First-principles data

crystal, case, functional, remark, Δz of Pt from the topmost clean-surface atoms (positive outward) [Å], deviation of the platinum atom from the regular lattice position [Å], shortest Pt–Si distance [Å], Bader net atomic charge Q(Pt) [e], maximal displacement magnitude among host atoms [Å]
Pt in place of one Ti atom 1.0 Å below the Si-terminated C54-TiSi2(111) surface, axes a < b < c, rev-vdW-DF2, the clean surface is partly reconstructed, -1.18, 0.24, 2.46, -1.32, 0.25